Task: estimate the RPBE result for HfTaZr2Si4 (space group Pmmm).
Answer: electronic DOS in a window of about ±0.2 eV centered on the Fermi energy 0.507 states/eV per atom